Calculated properties

tetragonal K2Na2OCl2 (space group I4/mmm, #139), on the lattice of K2Na2OBr2 / DFT (PBEsol) / average distance from each atom to its closest neighbor: 2.491 angstrom / mean first-shell distance ⟨R⟩ for the Cl site: 2.749 angstrom
C54 TiSi2, -2.4% biaxial strain in the (010) plane, other dimensions held / DFT (PBE) / average distance from each atom to its closest neighbor: 2.485 angstrom / shortest Ti–X distance (X in the first shell): 2.499 angstrom / longest Ti bond length in the first coordination shell: 2.781 angstrom
orthorhombic WGeNi (space group Amm2, #38), on the lattice of WGeSi / DFT (PBE) / average distance from each atom to its closest neighbor: 2.570 angstrom / average Ni-site bond length (10 nearest neighbors): 2.679 angstrom
orthorhombic MgCdF4 (space group Cmmm, #65), +3% biaxial strain in the (010) plane, other dimensions held / DFT (PBEsol) / average distance from each atom to its closest neighbor: 2.091 angstrom / shortest Mg–X distance (X in the first shell): 2.049 angstrom / longest Mg bond length in the first coordination shell: 2.086 angstrom
VAs2 (space group P6222), on the lattice of VSi2 / DFT (PBEsol) / average distance from each atom to its closest neighbor: 2.477 angstrom / average As-site bond length (10 nearest neighbors): 2.558 angstrom
tetragonal Ga2SbAs (space group P-4m2, #115), +3.38% shear strain between [100] and [001] / DFT (LDA) / average distance from each atom to its closest neighbor: 2.507 angstrom / shortest As–X distance (X in the first shell): 2.456 angstrom / longest As bond length in the first coordination shell: 2.491 angstrom
tetragonal YScN2 (space group P4/mmm, #123), +1.6% uniaxial strain along [110], other dimensions held / DFT (PBE) / average distance from each atom to its closest neighbor: 2.360 angstrom / shortest Sc–X distance (X in the first shell): 2.360 angstrom / longest Sc bond length in the first coordination shell: 2.405 angstrom
tetragonal Fe2Pt3Pd3 (space group P4mm, #99), -2.25% biaxial strain in the (001) plane, other dimensions held / DFT (PBE) / average distance from each atom to its closest neighbor: 2.694 angstrom / shortest Pd–X distance (X in the first shell): 2.694 angstrom / longest Pd bond length in the first coordination shell: 2.730 angstrom
rhombohedral ZnO (space group R-3m, #166), on the lattice of NiO / DFT (PBEsol) / average distance from each atom to its closest neighbor: 2.060 angstrom / average Zn-site bond length (6 nearest neighbors): 2.060 angstrom
tetragonal Ru2IrNi2Al5 (space group P4mm, #99), +2.25% biaxial strain in the (001) plane, other dimensions held / DFT (PBEsol) / average distance from each atom to its closest neighbor: 2.557 angstrom / shortest Al–X distance (X in the first shell): 2.516 angstrom / longest Al bond length in the first coordination shell: 3.035 angstrom
AlBN2 (space group P3m1), +0.75% shear strain between [1-100] and [11-20] / DFT (PBE) / average distance from each atom to its closest neighbor: 1.646 angstrom / shortest B–X distance (X in the first shell): 1.523 angstrom / longest B bond length in the first coordination shell: 1.523 angstrom
InGaN2 (space group I-42d), on the lattice of InAlN2 / DFT (PBE) / average distance from each atom to its closest neighbor: 1.994 angstrom / average Ga-site bond length (4 nearest neighbors): 1.944 angstrom